## Nb1 Ti3 in #225
GGA-PBE results
remark: doubtful: the cell and its end members may not have kept one structure
energy of mixing from Nb and Ti in the Im-3m structure: -5.831 meV/atom